Computed values

rhombohedral Pb₄GeSe₄Te (space group R3m) by hybrid DFT (HSE06) → calculated smallest direct gap 0.661 eV
rhombohedral CdIn₄Sb₄S (space group R3m) by DFT (r2SCAN) → volume per atom 33 Å³ per atom
monoclinic V₃Nb₇ intermetallic (space group C2/m) by SevenNet-l3i5 (machine-learned potential) → lowest zone-centre optic mode frequency (negative when imaginary) 58.48 1/cm
triclinic Cd₂Hg₂Te₃S (space group P1) by PET-OMAD-S (machine-learned potential) → formation enthalpy -0.3 eV/atom
orthorhombic InGaPAs (space group Pmm2), -1.6% equibiaxial strain in (001) by DFT (PBEsol) → hole eff. mass (directional harmonic avg.) 0.074 m_0, E(ε) − E(0) 4.057 meV/atom, average of the two in-plane principal stresses (tension taken as positive) -1.680 GPa
tetragonal Cu₄NiAl₅ intermetallic (space group P4/mmm) by AM05 → volume per atom 13 Å³ per atom
tetragonal Sr₂Pt₄AgSb₃ (strontium platinum silver antimonide) (space group P4̄m2), -1.5% [001] uniaxial strain by rVV10 → calculated band gap 0.0 eV
B4As3N (space group P-43m) by DFT (r2SCAN) → mass density 5.073 g/cc, avg. NN distance r_NN 1.849 Å, a 4.519 Å, average of the 4 shortest interatomic distances from the N site 1.734 Å